Crystal & Symmetry & Functional & Minimum pair distance r_min around C sites [angstrom] \\
\hline
C & C2/m & HSE06 & 1.515 \\
carbon dioxide (CO₂) & Cc, No. 9 & r²SCAN & 1.383 \\